At the optB88-vdW level, a neutral S interstitial in KCrS2 (space group R-3m) (28-atom cell) shows a total magnetization of the cell of 21 μB and a maximum spin magnetic moment on a single atom of 2.942 μB.